Calculated properties

TaMo2ReSe8 (space group Pmm2), point defect Sb(Mo) (site 2 of 2), 1 out of 4 / HSE06 / net spin moment of the cell 0.764 μB / largest spin moment on one atom 0.426 μB
Cr (space group Im-3m) / SCAN+rVV10 / density of states within about 0.4 eV of the Fermi level 0.661 states/eV per atom